optB88-vdW//r²SCAN+rVV10 gives the reaction N-H* + Ru(tmm)(CO)3 → N-Ru(CO)3(tmm·H)* (Ru(tmm)(CO)3 = tricarbonyl(trimethylenemethane)ruthenium) at a full inhibitor layer of HCOOH (bound by HCOOH + NH2* → CHO2* + NH3; 4.3 per nm²) on amorphous Si₃N₄ film surface with NH₂ and NH site densities of 4.3 and 4.3 nm⁻², respectively (surface cell area 1.16 nm²) (remark: not checked against measurements; its edge-sharing tetrahedra may be unusually reactive; one patch of a glass that a learned potential made; the slab has a lower form) a reaction energy before product desorption, relative to the separated reactants of -0.37 eV.

r²SCAN+rVV10//rev-vdW-DF2 predicts that the splitting of Mo(PF₃)₆* into Mo(PF₃)₅* and PF₃* on the Mo₃Si(110) surface with silicon as the outermost layer (remark: this method puts whole depositions too far uphill; a ligand is bound by another atom than usual) has a ΔE of reaction with adsorbates at infinite separation of -1.19 eV.

RPBE//rev-vdW-DF2 predicts that the splitting of Al(CH₃)Cl₂* into AlCl₂* and CH₃* on the Al₃Ta(110) surface with aluminum as the outermost layer (remark: this method puts whole depositions too far uphill) has a ΔE of reaction with adsorbates at infinite separation of 0.54 eV.

rev-vdW-DF2 gives cyclo[C(CHCH)CHCHCHCHCH]* → cyclo[C(CHC)CHCHCHCHCH]* + H* on Mo(111) (remark: not checked against measurements) a ΔE of reaction with adsorbates at infinite separation of -0.57 eV.

r²SCAN on r²SCAN+rVV10 geometries predicts that the reaction Si-N + HF → Si-F + H-N of one molecule with one Si-N bond in silicon-rich amorphous SiN:H containing 13 at.% hydrogen (modeled as Si₅₂N₅₆H₁₆) (local geometry of one bond selected for a low transition state: length 1.85 Å, Si–N–Si angles involving it 110° and 131°, 4 N nearest neighbours at the attacked Si, 3 Si at the leaving N) (remark: the same calculation in r2SCAN+rVV10 missed its lab check on reaction energies; the glass is a bond-switching model; the molecule splits at another bond first) has a reaction energy relative to the gas-phase molecule and the pristine glass (negative = exothermic) of -1.54 eV.

r²SCAN+rVV10 predicts that the reaction [C8H17S]* + MoCl5 → Cl* + [C8H17S]MoCl4 at a full inhibitor layer of 1-octanethiol (bound by OctSH + OH* → C8H17S* + H2O; 4.5 per nm²), less one molecule per cell, on amorphous Al₂O₃ with 7.2 OH/nm² (surface cell area 1.11 nm²) (remark: not checked against measurements; in the adsorbed product the ligand only bridges to the surface; one patch of a glass that a learned potential made; the slab has a lower form) has a reaction energy before product desorption, relative to the separated reactants of -1.55 eV.

RPBE//r²SCAN+rVV10 predicts that the reaction Cl* + H* → HCl(g) (recombinative desorption) at neighbouring atoms of two dimers in one row (Si-Cl and Si-H) on otherwise H-passivated Ge(001)-2×1 surface with Si as the topmost atomic layer (2.56 nm² supercell) (remark: not checked against measurements; a state with two lone dangling bonds may have a lower, spin-polarized form) has a ΔE_rxn (separated products) of 2.72 eV, a ΔE(ads. products), pre-desorption reaction energy of 2.65 eV and a product desorption energy of 0.06 eV.

HSE06-D3(BJ)//r²SCAN+rVV10 predicts that the reaction MoCl5 → MoCl4* + Cl* at a full inhibitor layer of acetic acid (bound by AcOH + OH* → C2H3O2* + H2O; 5.7 per nm²) on wurtzite CoO(0001) with 5.7 bridging OH per nm² (a model of cobalt's native oxide) (1.40 nm² cell) (remark: not checked against measurements; a surface atom is drawn up, over an unknown barrier; its electronic state is in doubt) has a reaction energy before product desorption, relative to the separated reactants of -0.77 eV.

rev-vdW-DF2//r²SCAN+rVV10 predicts that the reaction Mo(MeCp)(CO)2(NO) → O* + C8H7MoNO2* (Mo(MeCp)(CO)2(NO) = dicarbonyl(methylcyclopentadienyl)(nitrosyl)molybdenum) at a full inhibitor layer of acetic acid (bound by AcOH → C2H3O2* + ½ H2; 7.4 per nm²), less one molecule per cell, on clean W(110) (surface cell area 1.48 nm²) (remark: not checked against measurements; a product has no bond to the surface, and might desorb; its electronic state is in doubt) has a reaction energy before product desorption, relative to the separated reactants of -1.15 eV.

optB88-vdW//r²SCAN+rVV10 gives the reaction O-H* + SiHCl3 → O-SiHCl2* + HCl on methylated amorphous SiO2 (a model of SiOCH), with 2.8 Si-CH3 and 1.4 OH per nm² (1.45 nm² cell) (remark: not checked against measurements; one patch of a glass that a learned potential made; the slab may have a lower form) a reaction energy before product desorption, relative to the separated reactants of -0.83 eV, a reaction energy from the separated reactants to the separated products of -0.54 eV and a by-product desorption energy of 0.29 eV.

RPBE//rev-vdW-DF2 predicts that Rh(CH₂CHCH₂)(CO)₂* → Rh(CH₂CHCH₂)(CO)* + CO* on Rh(111) (remark: this method puts whole depositions too far uphill) has a ΔE of reaction with adsorbates at infinite separation of -0.14 eV.

PBE0-D3(BJ) on r²SCAN+rVV10 geometries gives the reaction Si-C + HCl → Si-Cl + H-C of one molecule with one Si-C bond in hybrid organosilica glass (SiCOH) with CH₂ substituted for one in four bridging oxygens (simulation cell Si₃₂C₁₆O₄₈H₃₂) (lowest value found among bonds of this type) (remark: the same calculation in r2SCAN+rVV10 missed its lab check on reaction energies; the glass is a bond-switching model) a reaction energy relative to the gas-phase molecule and the pristine glass (negative = exothermic) of -1.11 eV.